DFT results

CdSbI [#11] by r2SCAN+D3(BJ) -> minimum optical phonon frequency ω$_{min}$ at the Γ point (imaginary modes negative) 13.02 cm⁻¹
Sc5Ag4Al [P4/mmm] by PBEsol -> minimum optical phonon frequency ω$_{min}$ at the Γ point (imaginary modes negative) 55.49 cm⁻¹
MgNiO3 [R-3] by PBEsol -> minimum optical phonon frequency ω$_{min}$ at the Γ point (imaginary modes negative) 268.5 cm⁻¹
Ni$_6$In$_2$SnSb [#187] by PET-OMat-S (machine-learned potential) -> minimum optical phonon frequency ω$_{min}$ at the Γ point (imaginary modes negative) 62.21 cm⁻¹
Y$_2$ZrIr$_3$ [#194] by PET-OMat-S (machine-learned potential) -> minimum optical phonon frequency ω$_{min}$ at the Γ point (imaginary modes negative) 62.11 cm⁻¹
ordered Cd$_{0.2}$Zn$_{0.8}$S$_{0.6}$Se$_{0.4}$ [#119] by PET-OMat-S (machine-learned potential) -> minimum optical phonon frequency ω$_{min}$ at the Γ point (imaginary modes negative) 42.59 cm⁻¹
Hf$_2$CuGe [#11] by PET-OMat-S (machine-learned potential) -> minimum optical phonon frequency ω$_{min}$ at the Γ point (imaginary modes negative) 78.92 cm⁻¹
In2GeSTe2 [P3m1] by PET-OMAD-S (machine-learned potential) -> minimum optical phonon frequency ω$_{min}$ at the Γ point (imaginary modes negative) 60.36 cm⁻¹
CoNi$_5$ [#187] by PET-OMat-S (machine-learned potential) -> minimum optical phonon frequency ω$_{min}$ at the Γ point (imaginary modes negative) 67.97 cm⁻¹
TiWO$_5$ [#8] by PET-OMat-S (machine-learned potential) -> minimum optical phonon frequency ω$_{min}$ at the Γ point (imaginary modes negative) 81.78 cm⁻¹
Mg$_7$InSn$_2$ [#139] by PBEsol -> minimum optical phonon frequency ω$_{min}$ at the Γ point (imaginary modes negative) 48.44 cm⁻¹
Nb$_6$FeAs$_2$ [#189] by SevenNet-0 (machine-learned potential) -> minimum optical phonon frequency ω$_{min}$ at the Γ point (imaginary modes negative) 71.79 cm⁻¹